Computed values

Calculations on the (010) surface of CoPt2Ni3 (Cm) (3.9 Å film) with r2SCAN+rVV10 yield a net moment of 1.00 μB/atom.